Simulation summary

## rhombohedral HfTi4N5 (space group #166), (0001) biaxial strain, ε = +1%
GFN1-xTB (tight binding) results
volume: 9 Å³/atom

## hcp Cu (space group P63/mmc)
PBEsol results
remark: without LO-TO splitting
highest zone-center phonon: 261 cm-1

## monoclinic ScAl3N4 (space group #8)
r²SCAN results
computed band gap: 4.2 eV

## Ag2Cu2Al (space group R3m), +1.2% uniaxial strain along [0001]
PBEsol results
remark: doubtful
uniaxial stress, positive in tension: 1.736 GPa